Computed values

gaseous MoCl3Br (name: bromotrichloromolybdenum) was studied in r2SCAN-D4//ωB97X-D3(BJ) (remark: not checked against measurements), where its vertical IP equals 8.55 eV, its AIE equals 8.50 eV, its vertical electron affinity equals 1.79 eV, its adiabatic electron affinity (EA_a) equals 2.55 eV and its vertical detachment energy of the anion equals 3.18 eV.

Within PBE0-D3(BJ)//ωB97X-D3(BJ), gaseous Cu(OH)(dmap) (name: (1-dimethylamino-2-propoxo)(hydroxo)copper) (remark: not checked against measurements) is found to have a vertical IP of 8.28 eV.

Within PBE0-D3(BJ)//ωB97X-D3(BJ), gaseous SiMeBr2 (name: dibromo(methyl)silicon) (remark: not checked against measurements) is found to have a vertical IP of 8.27 eV, an AIE of 7.20 eV, a vertical electron affinity of 1.39 eV, an adiabatic electron affinity (EA_a) of 2.26 eV and a vertical detachment energy of the anion of 2.98 eV.

Within PBE0-D3(BJ)//ωB97X-D3(BJ), gaseous InCl(NEtMe) (name: chloro(ethylmethylamido)indium) (remark: not checked against measurements) is found to have a vertical IP of 8.25 eV, a vertical electron affinity of 1.32 eV, an adiabatic electron affinity (EA_a) of 2.38 eV and a vertical detachment energy of the anion of 2.89 eV.

Within CCSD(T)//ωB97X-D3(BJ), gaseous BEtCl2 (name: dichloro(ethyl)borane) is found to have a vertical IP of 11.38 eV and an AIE of 10.43 eV.

gaseous Hmmp (name: 1-methoxy-2-methyl-2-propanol) was studied in ωB97M-V//ωB97X-D3(BJ), where its vertical IP equals 10.00 eV and its AIE equals 8.73 eV.

Within ωB97M-V//ωB97X-D3(BJ), gaseous In(OH)3 (name: trihydroxoindium) (remark: not checked against measurements) is found to have a vertical IP of 11.36 eV, an AIE of 10.23 eV, a vertical electron affinity of 0.34 eV, an adiabatic electron affinity (EA_a) of 1.30 eV and a vertical detachment energy of the anion of 2.49 eV.

gaseous Ru(allyl)2 (name: bis(allyl)ruthenium) was studied in PBE0-D3(BJ)//ωB97X-D3(BJ) (remark: not checked against measurements; a ground state's spin is unsure), where its vertical IP equals 6.92 eV, its AIE equals 6.48 eV and its adiabatic electron affinity (EA_a) equals 1.10 eV.

gaseous Se(NEtMe)(OH) (name: (ethylmethylamido)(hydroxo)selenium) was studied in CCSD(T)//ωB97X-D3(BJ) (remark: not checked against measurements), where its vertical IP equals 8.59 eV, its adiabatic electron affinity (EA_a) equals 0.25 eV and its vertical detachment energy of the anion equals 1.77 eV.

gaseous HC3N (name: cyanoacetylene) was studied in ωB97M-V//ωB97X-D3(BJ), where its vertical IP equals 11.55 eV, its AIE equals 11.38 eV and its adiabatic electron affinity (EA_a) equals 0.14 eV.

Within CCSD(T)//ωB97X-D3(BJ), gaseous GeCl2Br (name: bromodichlorogermyl radical) (remark: not checked against measurements) is found to have a vertical IP of 9.38 eV, an AIE of 8.30 eV, a vertical electron affinity of 2.99 eV, an adiabatic electron affinity (EA_a) of 3.85 eV and a vertical detachment energy of the anion of 4.50 eV.

Within ωB97M-V//ωB97X-D3(BJ), gaseous TaMe3 (name: trimethyltantalum) (remark: not checked against measurements; a ground state's spin is unsure; spin-contaminated) is found to have a vertical IP of 6.45 eV, an AIE of 6.21 eV, a vertical electron affinity of 0.00 eV and an adiabatic electron affinity (EA_a) of 0.22 eV.